* Ir2Ni8Zn [C2/m]: DFT-r2SCAN shortest distance between two atoms 2.457 Å
* Ru<sub>5</sub>Rh [No. 12]: DFT-r2SCAN shortest distance between two atoms 2.625 Å